compound & case & method & remark & result \\
\hline
adsorbed SiHI2 on dmap-precovered (1.9 nm⁻²) Ni/Si-terminated NiSi(111) & 1.54 nm² cell, dmap: 1-dimethylamino-2-propoxide & rev-vdW-DF2 & the layer has a lower arrangement that the search missed & nearest-neighbor distance from adsorbate Si to surface Si 2.37 Å; max. I-Si bond length (adsorbate) 2.54 Å; length of the Si–H bond in the adsorbed state 1.50 Å \\
SiH2Cl on Si-precovered (13.7 nm⁻²), Si-terminated NbSi2(10-12) & slab cell with a surface area of 1.53 nm² & rev-vdW-DF2 & the surface itself rearranges; the layer has a lower arrangement that the search missed & nearest-neighbor distance from adsorbate Si to surface Si 2.35 Å; length of the Si–H bond in the adsorbed state 1.49 Å; length of the Si–Cl bond in the adsorbed state 2.09 Å \\
SiHCl2 on N(CH3)2-precovered (4.0 nm⁻²) Si-terminated tetragonal WSi2(112) & slab cell with a surface area of 1.24 nm² & rev-vdW-DF2 & - & nearest-neighbor distance from adsorbate Si to surface Si 2.37 Å; max. Cl-Si bond length (adsorbate) 2.10 Å; length of the Si–H bond in the adsorbed state 1.49 Å \\
atomic Si adsorbed on Si-terminated Mo3Si(110) precovered with 17.7 Si per nm² & slab cell with a surface area of 1.35 nm² & rev-vdW-DF2 & the surface itself rearranges; the search may have missed a lower arrangement of the layer & nearest-neighbor distance from adsorbate Si to surface Si 2.46 Å \\